Simulation summary

| compound | space group | functional | result |
|---|---|---|---|
| Mn<sub>3</sub>Rb<sub>2</sub>S<sub>4</sub> | Ibam | r²SCAN+rVV10 | rms displacement u<sub>rms</sub> of Rb along [100] at T = 298 K 0.145 Å; u<sub>rms</sub>(Rb) along b at 298 K 0.136 Å; 298 K rms displacement ⟨u_c²⟩^(1/2) of rubidium atoms 0.136 Å; rms displacement u<sub>rms</sub> of Mn along [100] at T = 298 K 0.106 Å; u<sub>rms</sub>(Mn) along b at 298 K 0.108 Å; 298 K rms displacement ⟨u_c²⟩^(1/2) of manganese atoms 0.115 Å |
| scheelite holmium orthovanadate | - | r²SCAN | 298 K rms displacement ⟨u_c²⟩^(1/2) of holmium atoms 0.062 Å; square root of the mean-square displacement (MSD) of Ho along an axis normal to c at 298 K 0.066 Å; 298 K rms displacement ⟨u_c²⟩^(1/2) of vanadium atoms 0.069 Å; square root of the mean-square displacement (MSD) of V along an axis normal to c at 298 K 0.058 Å; 298 K rms displacement ⟨u_c²⟩^(1/2) of oxygen atoms 0.081 Å; square root of the mean-square displacement (MSD) of O along an axis normal to c at 298 K 0.081 Å |
| NiGeTeO6 | P-31c | r²SCAN+U | 298 K rms displacement ⟨u_c²⟩^(1/2) of oxygen atoms 0.072 Å; square root of the mean-square displacement (MSD) of O along an axis normal to c at 298 K 0.067 Å |
| Mg<sub>3</sub>SrSi<sub>2</sub> | C2/m | r²SCAN | rms displacement u<sub>rms</sub> of Sr along [100] at T = 298 K 0.107 Å; u<sub>rms</sub>(Sr) along b at 298 K 0.103 Å; 298 K rms displacement ⟨u_c²⟩^(1/2) of strontium atoms 0.110 Å; rms displacement u<sub>rms</sub> of Mg along [100] at T = 298 K 0.100 Å; u<sub>rms</sub>(Mg) along b at 298 K 0.104 Å; 298 K rms displacement ⟨u_c²⟩^(1/2) of magnesium atoms 0.110 Å |